First-principles data

PBEsol+DMFT run on PdSn [P6/mmm] finished: calculated band-gap energy = 0.0 eV; vs observed: PdSn (B31, Pnma): band gap = 0 eV (a metal, no gap)
GW (G0W0@PBE) run on MnRu [Pm-3m] finished: calculated band-gap energy = 0.0 eV
HSE06 run on Hg2Cd3SSe4 [R3m] finished: calculated band-gap energy = 0.6 eV
mBJ run on BeFeSi [I4mm] finished: calculated band-gap energy = 0.5 eV
rev-vdW-DF2 run on BiSbSe4 [P-1] finished: calculated band-gap energy = 0.4 eV
HSE06 run on Ta4Ir5Bi5 [I-4], lattice fixed to that of Ta4Ir5Sb5 finished: calculated band-gap energy = 1.3 eV
HSE06 run on Hf2W2SSe7 [P3m1] finished: calculated band-gap energy = 0.0 eV
DSH run on C8O4Te2 [Pnnm], +3% biaxial strain in the (001) plane finished: calculated band-gap energy = 2.9 eV
HSE06 run on Rb2AsSnH [P21/m] finished: calculated band-gap energy = 1.1 eV
HSE06 run on Fe3CoMn2 [C2/m], (001) plane strained biaxially by -1.6% finished: calculated band-gap energy = 0.0 eV
HSE06 run on L10 AuCu [P4/mmm] (remark: doubtful: it relaxed to a cell whose proportions differ from the given one's by over 8%) finished: calculated band-gap energy = 0.0 eV
HISS run on PbBi2O4 [C2/m] finished: calculated band-gap energy = 2.5 eV